| Crystal | Case | Theory | Remark | Result |
|---|---|---|---|---|
| pair of neutral S and Co atoms in vacuum | lowest electronic state found, head-on collision, vs. center-of-mass energy | scalar-relativistic r2SCAN | not checked against measurements; r2SCAN's free Co atom has a configuration that isn't the lowest in CCSD(T) | distance of closest approach (at 1 eV) 1.497 Å; distance of closest approach (at 3 eV) 1.441 Å; distance of closest approach (at 10 eV) 1.312 Å; distance of closest approach (at 30 eV) 1.114 Å; distance of closest approach (at 100 eV) 0.878 Å |
| Sb-doped polar orthorhombic Hf₀.₅Zr₀.₅O₂ (Pca2₁) with Sb on 18.8% of cation sites and charge-compensating vacancies on 4.69% of O sites | fully relaxed, one Hf₁₃Zr₁₃Sb₆O₆₁ SQS, lowest unconstrained polarization switching pathway found for 32 f.u. | HSE06 on r2SCAN+rVV10 geometries | - | calculated band gap (at the transition state) 3.5 eV |
| amorphous InGaZnO4 of low density (5.53 g/cm³) | In atom (bonded to 5 O; 3.28 Å from the defect) at an O vacancy holding one H (charge -1; as H on metal; the missing O was bonded to 2 In and 1 Zn; nearest metals Zn at 1.7 Å, In at 1.7 Å, In at 2.3 Å, Zn at 3.2 Å and In at 3.3 Å) | HSE06 on r2SCAN geometries | such values missed their lab check, which had only other elements; a learned potential made the glass; metals trap two of the electrons, and in HSE06 such forms are almost never as stable as charge +1 | quadrupole coupling C_Q of ¹¹⁵In -430 MHz |
| amorphous SiO₂ surface bearing 4.1 OH groups per nm² | reaction O-H* + (O)2SiH(NMe2)* → (O)3SiH* + HNMe2 (later ligand exchange; following O-H* + SiH(NMe2)3 → O-SiH(NMe2)2* + HNMe2 and then O-H* + O-SiH(NMe2)2* → (O)2SiH(NMe2)* + HNMe2; the grafted Si is bonded to two O of the surface), in-plane supercell area 1.45 nm² | RPBE//r2SCAN+rVV10 | not checked against measurements; may be largely strain; one patch of a glass that a learned potential made | reaction energy (to the separated products) 1.42 eV; reaction energy (to the adsorbed products, before desorption) 0.48 eV; desorption energy of the gaseous product 0.94 eV |
| uncovered (111) face of CoSi₂ with a terminal silicon–cobalt–silicon trilayer | C atom (bonded to H, 2 C and Mg; one of 3 alike) of intact adsorbed MgCp2, θ = 0.91 nm⁻² | r2SCAN ΔSCF on r2SCAN+rVV10 geometries | its lab check passed, but had no case like this; partly dissociated, with a bond stretched by over 18% | core-level C 1s binding energy (from the Fermi level, calibrated to one measured line) 284.57 eV |
| reactant complex of the gas-phase ligand exchange Rh(C2H4)2(acac) + Al(CH3)3 → Rh(C2H4)2(CH3) + Al(acac)(CH3)2 | singlet; acac: acetylacetonate | ωB97X-D3(BJ) | - | entropy at 298 K and 1 bar relative to the separated reactants -171.6 J/(mol K); total Hirshfeld charge on the first reactant's atoms 0.33 e |
| corundum-type Ga₂O₃ | interstitial boron (Bᵢ) | r2SCAN with HSE06 band edges | a lower state may be missing; the host's gap may be too narrow | transition level above valence band (+3/+1) 4.36 eV; transition level below conduction band (+3/+1) 0.27 eV |
| one Y atom on a free-standing 1H-MoS₂ sheet with a MoS3 vacancy complex cut from the top side, three S neighbours of the missing Mo being absent | adsorbed from above | r2SCAN+rVV10 | this method missed its lab check | height above the sheet's mid-plane 0.75 Å |
| pseudomorphic Ti overlayer on Pd(110) | - | rev-vdW-DF2 | the same calculation in r2SCAN+rVV10 missed its lab check on wetting; a stack has a lower form in a 2×2 cell | energy per atom to add monolayer 2 from the unstrained bulk metal 0.33 eV; energy per atom to add monolayer 3 from the unstrained bulk metal -0.23 eV |
| 4H-SiC | interstitial boron (Bᵢ), most stable geometry for each charge state | DD-r2SCAN | not checked against measurements | transition level above valence band (+2/+1) 1.62 eV; pressure coefficient of the transition level's height above the valence band (+2/+1) -1 meV/GPa; pressure coefficient of the transition level's depth below the conduction band (+2/+1) 4 meV/GPa |
| Ni in place of one Ta atom 4.6 Å below the Ta(110) surface | - | r2SCAN+rVV10 on rescaled rev-vdW-DF2 geometries | the same calculation in rev-vdW-DF2 missed its lab check on pure metals | substitution energy (Ni taken from ferromagnetic solid Ni, Ta returned to solid Ta) 0.11 eV |
| Σ15 (5-12)[11-2] symmetric tilt grain boundary in diamond-cubic Si | - | r²SCAN | not checked against measurements; may depend on the cell's size | work of separation 2.32 J/m² |
| Ti in place of one Si atom 4.2 Å below the Si-terminated TaSi2(10-12) surface | - | rev-vdW-DF2 | - | height of Ti above the clean surface's top atoms -4.04 Å; displacement of Ti from the lattice site 0.19 Å; distance from Ti to the nearest Si 2.63 Å; distance from Ti to the nearest Ta 2.70 Å; Bader charge of Ti 1.02 e; largest displacement of a host atom 0.22 Å |
| solid W(C10H9)(allyl)(CO)2 (C10H9 has SMILES Cc1cc2cccc[c-]2c1) | molecular crystal, space group P21/c, 4 formula units per primitive cell, hypothetical packing copied from the Mo analogue | PBE0-D4//rev-vdW-DF2 | the same calculation in rev-vdW-DF2 missed its lab check on differences between like compounds | static sublimation energy (no vibrations) 107.5 kJ/mol; sublimation enthalpy at 298 K (estimated as the static energy minus 2RT) 102.6 kJ/mol; D4 dispersion part of the static sublimation energy 109.9 kJ/mol |
| the gas-phase reaction InMe2(Me-amd) → InMe(Me-amd) + Me | Me-amd: N,N'-dimethylacetamidinato | PBE0-D3(BJ) | not checked against measurements | bond dissociation enthalpy at 298 K 264.5 kJ/mol; reaction entropy at 298 K and 1 bar 159 J/(mol K) |
| gas-phase reaction NiI → Ni + I | - | ωB97M(2)//PBE0-D3(BJ) | spin-orbit coupling is treated only roughly; a ground state's spin is unsure | bond dissociation enthalpy at 298 K 306.0 kJ/mol |